crystal	space group	case	method	remark	magnetic moment per atom [Bohr magnetons per atom]
Co$_{2}$CdB$_{2}$O$_{7}$	R3c	-	r2SCAN meta-GGA	-	0.06
sodium chromite (NaCrO$_{2}$)	C2/m	strained +1.12% in shear between [010] and [001]	DFT (PBE)	-	0.00
VZrHf$_{2}$Se$_{8}$	P$\bar{3}$m1	-	HSEsol	-	0.08
MnTiBa$_{2}$Sb$_{4}$	I$\bar{4}$m2	-	DFT (PBEsol)	doubtful	0.38
RbPdFeF5	Imma	-	PBE+U	-	0.00
lithium nickelate (LiNiO$_{2}$)	P4/mmm	+0.75% equibiaxial strain in (110)	DFT (PBE)	-	0.04
copper metasilicate (CuSiO$_{3}$)	Ibam	-	DFT (PBE)	-	0.20
Rh$_{2}$MnCuF$_{12}$	P$\bar{1}$	-	r2SCAN meta-GGA	not the ground state	0.26